crystal, space group, case, functional, DOS near EF (about ±0.4 eV) [states/eV per atom]
Ag₆SnSb (silver tin antimonide), P4/mmm, "neutral vacancy on the Sn sublattice, 32-atom cell", SCAN+rVV10, 0.288